Simulation summary

The (112) surface of W2NiB2 (Immm) (no spin) was studied in r²SCAN, where its E_vac − EF equals 5.01 eV.
Within GGA-PBE, InTe-II (100) is found to have an E_vac − EF of 4.45 eV.
Within GGA-PBE, CdPt3 (010) (Cmmm) is found to have an E_vac − EF of 4.81 eV.
L10 PdZn (101) (P4/mmm) was studied in r²SCAN, where its E_vac − EF equals 4.73 eV.